Simulation summary

Formula  Symmetry  Theory  Stiffness coefficient c11 [GPa]  Stiffness coefficient c12 [GPa]  Stiffness coefficient c13 [GPa]  Stiffness coefficient c33 [GPa]  Stiffness coefficient c44 [GPa]  Stiffness coefficient c66 [GPa]
Cs2AsOF5  I4mm, tetragonal  r2SCAN  26.7  13.8  14.2  26.1  6.9  6.0